{"compound": "Sc3AlN2", "space_group": "P6_3/mmc, No. 194", "system": "substitutional B on the N site, 1-in-16 replacement", "method": "PBEsol", "density of states within about 0.4 eV of the Fermi level [states/eV per atom]": 0.433}
{"compound": "CsCl-type MnPd", "system": "substitutional Cr on the Mn site, 1-in-16 replacement", "method": "r²SCAN", "density of states within about 0.4 eV of the Fermi level [states/eV per atom]": 0.476, "spin polarisation near the Fermi level [%]": -4.47, "net spin moment of the cell [μB]": 0.288, "largest spin moment on one atom [μB]": 4.283}
{"compound": "Ag2Sb2SeS5", "space_group": "Cm, No. 8", "method": "HSE06", "density of states within about 0.4 eV of the Fermi level [states/eV per atom]": 0.340}
{"compound": "Pt2Cu5Zn", "space_group": "Pbam, No. 55", "system": "neutral Zn vacancy, calculated in a cell of 32 atoms", "method": "r²SCAN", "density of states within about 0.4 eV of the Fermi level [states/eV per atom]": 0.314}
{"compound": "SrNbIr", "space_group": "P4/nmm, No. 129", "system": "substitutional Hf on the Nb site, 1-in-8 replacement", "method": "vdW-DF-cx", "density of states within about 0.4 eV of the Fermi level [states/eV per atom]": 0.821}
{"compound": "Y7Ga3N2", "space_group": "P2/m, No. 10", "method": "r²SCAN+SOC", "density of states within about 0.4 eV of the Fermi level [states/eV per atom]": 0.387}
{"compound": "rocksalt AmP", "method": "PBEsol", "density of states within about 0.4 eV of the Fermi level [states/eV per atom]": 2.062, "spin polarisation near the Fermi level [%]": 96.19, "shear modulus (Hill average) [GPa]": 52.43, "Young's modulus (Hill average) [GPa]": 130.2, "elastic constant C11 [GPa]": 221.9, "elastic constant C12 [GPa]": 14.84}
{"compound": "Mg2BeRh5B2", "space_group": "P4/mbm", "method": "optPBE-vdW", "density of states within about 0.4 eV of the Fermi level [states/eV per atom]": 0.358}
{"compound": "Ni5Si", "space_group": "Pmmn, No. 59", "system": "neutral Ni vacancy (site 2 of 3), calculated in a cell of 24 atoms", "method": "HSE06", "density of states within about 0.4 eV of the Fermi level [states/eV per atom]": 0.306, "spin polarisation near the Fermi level [%]": -27.90, "net spin moment of the cell [μB]": 11.59, "largest spin moment on one atom [μB]": 0.868}
{"compound": "Sc3Sb2Te", "space_group": "C2/c", "method": "r²SCAN", "density of states within about 0.4 eV of the Fermi level [states/eV per atom]": 0.442}
{"compound": "Sr2CuO3", "space_group": "Immm, No. 71", "method": "HSE06", "density of states within about 0.4 eV of the Fermi level [states/eV per atom]": 0.089}
{"compound": "orthorhombic PtSi", "system": "substitutional Zr on the Pt site, 6.25% Zr doping", "method": "r²SCAN+SOC", "density of states within about 0.4 eV of the Fermi level [states/eV per atom]": 0.283}
{"compound": "CuRu2PtZn", "space_group": "C2/c", "method": "r²SCAN+SOC", "density of states within about 0.4 eV of the Fermi level [states/eV per atom]": 1.016}
{"compound": "Fe3Co2PtNi6", "space_group": "Pmm2, No. 25", "system": "neutral antisite Ni on the Fe sublattice (next to 2 Co and 10 Ni), calculated in a cell of 48 atoms", "method": "r²SCAN", "density of states within about 0.4 eV of the Fermi level [states/eV per atom]": 0.618, "spin polarisation near the Fermi level [%]": -54.31, "net spin moment of the cell [μB]": 66.64, "largest spin moment on one atom [μB]": 3.179}
{"compound": "L12 TiAl3", "space_group": "Pm-3m", "system": "Pb substituting for Ti, 6.25% Pb", "method": "r²SCAN+SOC", "density of states within about 0.4 eV of the Fermi level [states/eV per atom]": 0.510}
{"compound": "Ti2Ni2Ag", "space_group": "P4/mbm, No. 127", "system": "substitutional Ta on the Ti site, 1-in-12 replacement", "method": "r²SCAN+SOC", "density of states within about 0.4 eV of the Fermi level [states/eV per atom]": 0.753}
{"compound": "Rh4CoAl5", "space_group": "P4/mmm, No. 123", "system": "substitutional Ru on the Co site, 1-in-4 replacement", "method": "PBEsol", "density of states within about 0.4 eV of the Fermi level [states/eV per atom]": 0.271, "spin polarisation near the Fermi level [%]": 1.08}
{"compound": "FeCo3", "space_group": "P4/nmm, No. 129", "system": "neutral Fe vacancy, calculated in a cell of 32 atoms", "method": "PBEsol", "density of states within about 0.4 eV of the Fermi level [states/eV per atom]": 1.089, "spin polarisation near the Fermi level [%]": -64.37, "net spin moment of the cell [μB]": 59.2, "largest spin moment on one atom [μB]": 2.699}
{"compound": "Sr2Pt3InGe4", "space_group": "P-4m2, No. 115", "method": "PBEsol", "density of states within about 0.4 eV of the Fermi level [states/eV per atom]": 0.414}
{"compound": "In3Ga3Se8", "space_group": "R-3m, No. 166", "method": "PBEsol", "density of states within about 0.4 eV of the Fermi level [states/eV per atom]": 0.269}
{"compound": "LaSnBi2", "space_group": "C2/m, No. 12", "method": "PBEsol", "density of states within about 0.4 eV of the Fermi level [states/eV per atom]": 0.616}
{"compound": "BaPd2Al5", "space_group": "Immm", "method": "SOGGA11", "density of states within about 0.4 eV of the Fermi level [states/eV per atom]": 0.339}
{"compound": "CaCu2O3", "space_group": "Pmmn", "system": "La substituting for Ca, 1 in 8", "method": "r²SCAN", "density of states within about 0.4 eV of the Fermi level [states/eV per atom]": 0.308}
{"compound": "ScHf4In5", "space_group": "P4/mmm, No. 123", "system": "neutral antisite Hf on the Sc sublattice, calculated in a cell of 40 atoms", "method": "r²SCAN+SOC", "density of states within about 0.4 eV of the Fermi level [states/eV per atom]": 0.618}